Calculated properties

With PET-OMAD-S (machine-learned potential), we obtain for Mg3Zn2CdS3Se3 (Cm) an aggregate shear-wave velocity V_S of 2.208 km s⁻¹ and a Debye temperature from elastic wave velocities of 258.4 K.

Calculations on CaO3 (Aea2) with PBEsol yield an aggregate shear-wave velocity V_S of 2.955 km s⁻¹ and a Debye temperature from elastic wave velocities of 432.4 K.

Calculations on ZnCd3STe3 (R3m) with Stillinger-Weber (force field) yield an aggregate shear-wave velocity V_S of 2.012 km s⁻¹ and a Debye temperature from elastic wave velocities of 215.2 K.

Calculations on TaV2Ni6Zn3 (Cmmm) with HSE06 yield an aggregate shear-wave velocity V_S of 3.053 km s⁻¹ and a Debye temperature from elastic wave velocities of 442.1 K.

Calculations on NaLiZnSe2 (C2/m) with PBEsol yield an aggregate shear-wave velocity V_S of 1.988 km s⁻¹ and a Debye temperature from elastic wave velocities of 235.8 K.

Calculations on Sc8BiSbSe6 (Cmmm) with PET-OMat-S (machine-learned potential) yield an aggregate shear-wave velocity V_S of 2.542 km s⁻¹ and a Debye temperature from elastic wave velocities of 300.6 K.

Calculations on Ti2Pd2Sn (R-3m) with PBEsol yield an aggregate shear-wave velocity V_S of 1.767 km s⁻¹ and a Debye temperature from elastic wave velocities of 235.8 K.

Calculations on NbVNi6 (P-6m2) with SevenNet-l3i5 (machine-learned potential) yield an aggregate shear-wave velocity V_S of 2.444 km s⁻¹ and a Debye temperature from elastic wave velocities of 362.4 K.

Calculations on CsRbK2Pt2Te4 (C2) with PBEsol yield an aggregate shear-wave velocity V_S of 1.228 km s⁻¹ and a Debye temperature from elastic wave velocities of 126.9 K.

With MACE-MPA-0 (machine-learned potential), we obtain for Ag4In4Se3S5 (P1) an aggregate shear-wave velocity V_S of 1.617 km s⁻¹ and a Debye temperature from elastic wave velocities of 181.3 K.

With PBEsol, we obtain for Ag4SiCO6 (Pm) an aggregate shear-wave velocity V_S of 1.690 km s⁻¹ and a Debye temperature from elastic wave velocities of 246.1 K.

With PET-OMat-S (machine-learned potential), we obtain for Ir5RhPt2Al8 (Fmmm) an aggregate shear-wave velocity V_S of 2.812 km s⁻¹ and a Debye temperature from elastic wave velocities of 388.2 K.